Calculated properties

Task: estimate the r²SCAN result for a neutral Pt antisite on the vanadium site in a sheet of PtV2Te6 (simulation box of 27 atoms) (remark: doubtful).
Answer: work function 4.98 eV

Task: estimate the DFT-LDA result for Lu2AlGaC2 in Pm.
Answer: density of states within about 0.4 eV of the Fermi level 0.128 states/eV per atom

Q: What does PET-OMAD-S (machine-learned potential) give for In substituting for Sn in A15 Nb3Sn in Pm-3n (1 in 8)?
A: The substitution energy is 0.85 eV.

Q: What does DFT-LDA give for tetragonal CoB(110) in No. 141 (thickness t = 5.2 Å)?
A: The density of states within about 0.2 eV of the Fermi level is 0.696 states/eV per atom.

Q: What does r²SCAN give for trigonal In2Te in No. 164?
A: The lattice constant a is 4.448 Å, the lattice constant c is 5.466 Å, the density is 6.335 g/cm³, the mean distance to the nearest neighbour is 3.132 Å and the mean distance from In to its 6 nearest neighbours is 3.157 Å.
When In2Te (phase not stated) is measured, the density is 6.47 g/cm³.

Q: What does r²SCAN give for tetragonal Y2Ge3N4O3(100) in No. 113 (thickness t = 3.9 Å)?
A: The ionization potential is 4.86 eV.

Q: What does r²SCAN give for tetragonal SrPd2ZnAl(100) in No. 119 (thickness t = 4.2 Å) (remark: doubtful)?
A: The work function is 3.41 eV.

Task: estimate the HSE result for Fe substituting for Pt in a sheet of PtS2 (8.33% Fe).
Answer: net spin moment of the cell 2 μB and largest spin moment on one atom 2.443 μB

Q: What does N12 give for a neutral missing Pt atom (10-fold site) in hexagonal LaPt4Zn6 in No. 187 (simulation box of 33 atoms)?
A: The density of states within about 0.4 eV of the Fermi level is 0.391 states/eV per atom.

Q: What does TM give for a neutral Nb antisite on the Ta site in tetragonal TiTaNbRu3 in No. 99 (relative to the pure elements, supercell of 24 atoms) (remark: doubtful: it includes the strain energy of another functional's geometry)?
A: The formation energy is 0.29 eV.

Q: What does HSE give for orthorhombic WPt3(100) in No. 59 (thickness t = 4.5 Å)?
A: The work function is 5.47 eV.

Task: estimate the HSE result for tetragonal Nb5W2(100) in No. 139 (thickness t = 8.0 Å).
Answer: calculated band gap 0.00 eV

Task: estimate the r2SCAN+rVV10 result for an In-on-Mg substitution in lithium niobate-type MgTiO3 (substitution level 1/8).
Answer: net spin moment of the cell 1 μB and largest spin moment on one atom 0.142 μB

Task: estimate the HSEsol result for a Zn-on-Cd substitution (next to 4 Te) in triclinic ordered Cd0.6Hg0.4S0.2Te0.8 in No. 1 (substitution level 1/9).
Answer: calculated widest gap near the Fermi level 0.774 eV and calculated gap between filled and empty levels 0.774 eV

Task: estimate the r²SCAN result for a neutral N vacancy (site 5 of 6) in HfTa3N6 in P21/m (40-atom cell, from the pure elements).
Answer: formation energy 2.94 eV

Q: What does r²SCAN give for wolframite-type ScTaO4?
A: The volume is 11.6 Å³/atom.

Q: What does PET-OMat-S (machine-learned potential) give for a neutral missing Hf atom in rhombohedral HfTi6Sn4 in No. 166 (relative to the pure elements, supercell of 44 atoms)?
A: The formation energy is 1.97 eV.

Q: What does HSE give for a Ge-on-P substitution (site 3 of 8) in monoclinic ordered In0.5Ga0.25Al0.25P in No. 6 (substitution level 1/16)?
A: The calculated gap between filled and empty levels is 0.000 eV.

Q: What does r2SCAN+D3(BJ) give for tetragonal Na2LiPSe4(100) in No. 82 (thickness t = 3.6 Å)?
A: The electron affinity is 3.24 eV.

Task: estimate the HSEsol result for tetragonal AuSn5P4(100) in No. 139 (thickness t = 7.8 Å) (remark: doubtful: it includes the strain energy of another functional's geometry).
Answer: surface energy 0.58 J/m2

Task: estimate the r²SCAN result for a (110) slab of MgCu2In (thickness ~11 Å, Au replacing the outermost Cu atoms).
Answer: calculated band gap 0.00 eV

Q: What does HSE give for monoclinic ScGaO3(001) in No. 15 (thickness t = 5.3 Å)?
A: The surface energy is 1.33 J/m2.

Task: estimate the r2SCAN-L result for neutral interstitial Zn in tetragonal ordered Hg0.2Zn0.8S in No. 82 (relative to the pure elements, supercell of 40 atoms) (remark: doubtful: it includes the strain energy of another functional's geometry).
Answer: formation energy 2.26 eV

Q: What does HSE give for triclinic BaAg2SnTe2SSe in No. 1 (remark: doubtful: it includes the strain energy of another functional's geometry)?
A: The energy of mixing from BaAg2SnS3Se and BaAg2SnTe3Se in the P1 structure is 12.86 meV/atom.